Q: What does DD-r2SCAN give for an oxygen interstitial (O(i)) in alpha-aluminium oxide (R-3c) (net spin 2 μB at charge +2 and 1 μB at charge +1) (remark: the same atoms are lower as another defect; the spin is unsure; such values missed their lab check)?
A: The emission linewidth at 0 K for electron capture by the +2 charge state is 0.73 eV.